Simulation summary

- chd adsorbed on Mo(110) precovered with 1.7 PhEt per nm², 1.75 nm² cell, PhEt: ethylbenzene, chd: 1,3-cyclohexadiene: optB88-vdW//rev-vdW-DF2 (remark: the same calculation in rev-vdW-DF2 missed its lab check on clean surfaces; the search may have missed a lower arrangement of the layer; the clean surface's cell may differ in width) ΔE_ads relative to the clean surface (positive = weaker adsorption) 0.33 eV